Computed values

1. ZrCuPb2 (P4/nmm), +1.2% biaxial strain in the (001) plane: GGA-PBEsol volume per atom 21 Å³ per atom